* silver bismuth sulphide (AgBiS₂) (space group R3̄m, no. 166): DFT (r2SCAN) weight loss as sulfur in the first decomposition step 2.8 %
* YAsS₄ (space group P1̄, no. 2): r2SCAN+rVV10 weight loss as sulfur in the first decomposition step 5.5 %